Calculated properties

According to r2SCAN, double perovskite strontium yttrium tantalate has a crystallographic density Dx of 6.38 g/cm³, a signed distance to the hull of all other phases (positive above) of -45 meV atom⁻¹ and an energy of cohesion of 6.72 eV/atom.

According to r2SCAN's bands fitted to HSE06's (with spin-orbit coupling), LaWN3 in R3c has an Eg used (HSE06+SOC) of 1.91 eV.